First-principles data

Q: What does DFT-PBEsol give for MoVTe4 (space group No. 187) ((0001) biaxial strain, ε = -0.75%)?
A: The net magnetic moment is 0.14 μB per atom.

Task: estimate the vdW-DF2 result for Hf3Si3N8 (space group P-6) (remark: doubtful: it includes the strain energy of another functional's geometry).
Answer: formation energy -1.36 eV per atom

Task: estimate the DFT-PBE result for Sc2AgGeN4 (space group No. 187).
Answer: volume 13.4 Å³ per atom

Q: What does MACE-MPA-0 (machine-learned potential) give for PdSi (space group No. 198)?
A: The bulk modulus is 116 GPa.

Q: What does DFT-PBE give for NaCrS2 (space group No. 12)?
A: The density is 3.220 g/cm³, the mean distance to the nearest neighbour is 2.535 Å, the lattice constant a is 6.118 Å, the lattice constant b is 3.581 Å, the lattice constant c is 6.874 Å and the β of the conventional cell is 107.7 °.
As measured, NaCrS2 (caswellsilverite, R-3m) has a density of 3.3 g/cm³ (calculated from cell, X-ray).

Q: What does DFT-r2SCAN give for Sr3HfZrO7 (space group No. 107)?
A: The hole mass (harmonic mean over directions) is 1.408 m_e.

Q: What does MACE-MPA-0 (machine-learned potential) give for Zr10AlPb6Sn (space group No. 162)?
A: The lowest optical phonon at the zone centre (negative if imaginary) is 53.35 cm⁻¹.

Task: estimate the PBE+U result for 1T-Li2MnO2 (uniaxial ε_[0001] = +1.5%, ε_⊥ = 0).
Answer: largest spin moment on one atom 4.540 μB

Q: What does MACE-MPA-0 (machine-learned potential) give for NaLi2Bi3S6 (space group No. 12) (+3% biaxial (010) strain at constant perpendicular cell length)?
A: The energy relative to the unstrained cell is 10.69 meV/atom and the mean in-plane stress, positive in tension is 2.324 GPa.

Q: What does HSE06@PBE give for ZnGeO2 (space group No. 12) (under 3 GPa pressure)?
A: The theoretical smallest direct gap is 2.668 eV.

Task: estimate the DFT (LDA) result for FeSe (space group No. 194).
Answer: net magnetic moment 0.92 μB per atom

Q: What does PBE+D3(BJ) give for VSn3S7Se (space group No. 156)?
A: The net magnetic moment is 0.09 μB per atom.